First-principles data

When a molybdenum dopant on a hafnium site (Mo_Hf) in HfZrCN (R3m, #160) (on 1 of 7 sublattice sites) is calculated with r2SCAN+SOC (remark: doubtful: it includes the strain energy of another functional's geometry), the substitution energy is 2.65 eV.
We ran PBEsol+D3(BJ) on a potassium dopant on a sodium site (K_Na) in rock-salt NaF (on 1 of 16 sublattice sites) and found that its substitution energy is 0.30 eV.